First-principles data

PbRu3O8 (Immm) by r2SCAN -> magnetic moment 0.17 μB per atom
Na₄CrO₅ (I4) by r²SCAN+U -> magnetic moment 0.00 μB per atom
CrFe₂B₄ (Immm) by r2SCAN -> average volume per atom 7.9 A^3/atom
Sc₃Mo₂Ge₃ (P6₃/mcm) by r2SCAN -> bulk elastic modulus 137 GPa